Computed values

Calculations on C₈H₇NTe₂ (P2₁, #4) with HSE06+D3 yield a first-shell ⟨d⟩ at the Te site of 1.995 Å.
Calculations on BeHgCuTe3 (Imm2) with DFT-r2SCAN (remark: doubtful: the result may have an error that comes from the set-up or the analysis) yield a first-shell ⟨d⟩ at the Te site of 2.570 Å.
With HSE06+D3, we obtain for CH4N2Te (P21/c) a first-shell ⟨d⟩ at the Te site of 2.013 Å.
With r²SCAN+D3(BJ), we obtain for C4H8N2Te4 (C2/m) a first-shell ⟨d⟩ at the Te site of 2.105 Å.
Calculations on C₄H₇I₂NTe₂ (Cc, #9) with DFT-PBEsol yield a first-shell ⟨d⟩ at the Te site of 2.119 Å.
Calculations on CsHTe (P21/m) with DFT-HSE06 yield a first-shell ⟨d⟩ at the Te site of 1.665 Å.
Calculations on Tl₂Te₅ (C2/m, #12) with DFT-r2SCAN yield a first-shell ⟨d⟩ at the Te site of 2.959 Å.
With DFT-HSE06, we obtain for Ag₂SiTe₃ (Cc, #9) a first-shell ⟨d⟩ at the Te site of 2.657 Å.
With HSE06+D3, we obtain for C₁₂H₁₄N₂O₂Te₄ (P2₁/c, #14) a first-shell ⟨d⟩ at the Te site of 2.045 Å.
Calculations on Ba₂SiTeSe₃ (P2₁/m, #11) with DFT-HSE06 yield a first-shell ⟨d⟩ at the Te site of 2.514 Å.
With DFT-r2SCAN, we obtain for Sc2Ge2Te7 (C2/m) a first-shell ⟨d⟩ at the Te site of 2.629 Å.
With DFT-HSE06, we obtain for LiIn₂Te₃I (Cm, #8) a first-shell ⟨d⟩ at the Te site of 2.795 Å.